[hybrid DFT (HSE06)] Ba4Si2Te7S [Pm, No. 6] (remark: doubtful: it includes the strain energy of another functional's geometry): energy of mixing from Ba2SiS4 and Ba2SiTe4 in the Ama2 structure = -18.50 meV/atom